Compound & Space group & Case & Functional & Computed band gap [eV] \\
\hline
MnB4 & Pnnm & - & rVV10 & 0.00 \\
SrO2 & Pna21, No. 33 & same cell size and shape as CaO2 & revTPSS & 4.13 \\